| formula | case | method | remark | result |
|---|---|---|---|---|
| fluorine substituting for oxygen in amorphous indium gallium zinc oxide (In:Ga:Zn = 1:3:6) | at EF = E_CBM, against ½F2 and ½O2 | HSE06 (relaxed in HSE06) | a learned potential made the glass; not checked against measurements | σ of the defect formation energy E^f over all sampled sites for q = +1 0.29 eV |
| O vacancy near the interface of SiO2 on polar 4H-SiC surfaces | 3.1 Å into the amorphous SiO2 from interface 1, the Si face, (0001), of 4H-SiC against SiO2, total charge 0, reaction: Si-Si + a free H atom → Si• + H-Si, or a bridge of H | HSE06 | one path at one site in one model; the reactants have a lower arrangement; not checked against measurements | initial-state energy referenced to the neutral site and a free hydrogen atom 0.37 eV |